Calculated properties

crystal; theory; bulk modulus [GPa]
monoclinic Y2WO6; r2SCAN+rVV10; 169